Computed values

With DFT-r2SCAN, we obtain for NdBO3 (Pnma) (remark: 4f levels left out) an energy above the ground-state hull of 0.0 meV atom⁻¹ and a ρ of 5.74 g cm⁻³.